First-principles data

Task: estimate the PBE result for SrCaHf2O6 [Fm-3m] (on the lattice of SrCaTi2O6) (remark: doubtful).
Answer: directionally averaged hole effective mass (harmonic mean) 1.141 m₀

Q: What does SevenNet-0 (machine-learned potential) give for the calcium copper silicide CaCuSi [P-62m]?
A: The compression modulus is 75 GPa.

Task: estimate the PBE result for L12 Pd<sub>3</sub>Fe.
Answer: cell volume per atom 14.7 Å3/atom

Task: estimate the HSE06@PBE result for α-Li<sub>3</sub>N.
Answer: calculated E<sub>g</sub> 2.08 eV
In the lab, it shows a band gap of 2.2 eV (300 K).